1. alpha-Sr2VO4 (I4/mmm): r2SCAN energy of formation -3.04 eV per atom
2. Ag1 Al5 S8 (F-43m): r2SCAN energy of formation -1.12 eV per atom
3. Hf1 Pt5 Si1(001) surface (P4/mmm): r2SCAN work function 4.83 eV
4. Cd1 Cu2 O4 (P2/c): r2SCAN bulk modulus 79 GPa
5. F8 S1(001) surface (C2/c): r²SCAN+rVV10 surface energy 0.09 J/m²
6. Al7 Cu2 Fe1 (P4/mnc), neutral vacancy on the Fe sublattice, Fe-rich conditions: r2SCAN defect formation energy 2.35 eV
7. In2AsP (I-42d): HSE06 net moment 0.00 μB per atom
8. Cs2 H2 N1(20-1) surface (C2): r²SCAN+rVV10 (remark: perhaps lowered by a distortion) surface energy 0.08 J/m²
9. I3 In1 V1 (P63/mmc): r²SCAN+rVV10 density-of-states mass of the electrons 1.70 mₑ, density-of-states mass of the holes 7.38 mₑ, electrons' least distance to the next band, among the states near their edge 0.00 eV, electron mass in the lightest direction 0.56 mₑ, electron mass in the heaviest direction 0.95 mₑ, distance from the electrons' edge to the other spin's 0.00 eV
10. NaSiB3 (R-3m): r²SCAN+rVV10 density 2.37 g/cm³, energy above competing phases -59 meV/atom, cohesive energy 5.11 eV/atom
11. Co3 Mn1 Sc2 (R-3m): r2SCAN mean energy of a set of vacancies 2.14 eV
12. Cs2 Hf1 Pt1 Te4 (P2/m): r2SCAN net moment 0.00 μB per atom
13. Be4W2H12C3O8F4 (Cmc21): r²SCAN+rVV10 density 3.32 g/cm³, energy above competing phases 33 meV/atom, cohesive energy 4.99 eV/atom
14. Al1 Ca1 Ga1 Si1 (P3m1): r2SCAN energy of formation -0.36 eV per atom
15. La1 O1 Se1 (Cmce): HSE06 energy of formation -2.73 eV per atom
16. Ir1 Y1 Zn1(021) surface (Cmcm): r2SCAN surface energy 1.35 J/m²
17. As2 Ir1 Ni1 Tb1 (P4/nmm): r2SCAN bulk modulus 158 GPa
18. AcGaO3 (Pm-3m): r2SCAN shear modulus 113 GPa, Young's modulus 283 GPa
19. Ba1 F48 V15 (P-1): r²SCAN+U shear modulus 32 GPa, Young's modulus 70 GPa
20. N1 S1 Ta1 (P213): r²SCAN+rVV10 net moment 0.00 μB per atom
21. B-V2O5: r²SCAN+rVV10 net moment 0.00 μB per atom
22. Co1 Fe6 Pd3 (C2/m): r2SCAN energy of formation -0.06 eV per atom
23. Cu1 Ga1 Mg1 Se4 Sr1 (I-4), As replacing Se: r²SCAN, against HSE06's band edges defect's acceptor level, above the valence-band top 0.80 eV, defect's deepest level, from the nearer band edge 0.80 eV, peak energy of the acceptor's emission 0.74 eV, defect's classical barrier to capture 0.41 eV
24. Al1 Nd2 Ni2 (Immm): r2SCAN shear modulus 29 GPa, Young's modulus 77 GPa